DFT (PBEsol) gives ZrTi3Pt4Pd8 (I4/mmm) (remark: doubtful: the average over energy may be far from the value at the Fermi level itself, and can even change the other way) an electronic density of states near the Fermi level (within about 0.4 eV) of 0.615 states/eV per atom.
HSE06 hybrid DFT gives the (010) monoclinic ZnHgBe2S4 surface (Cm) (5.5 Å thin film) a calculated direct gap Eg,dir of 3.172 eV.